## Pt3SiGe (Cmcm, no. 63)
DFT-r2SCAN results
remark: doubtful: it includes the strain energy of another functional's geometry
ΔE_mix vs. Cmcm Pt3Ge2 and Cmcm Pt3Si2: -15.07 meV atom⁻¹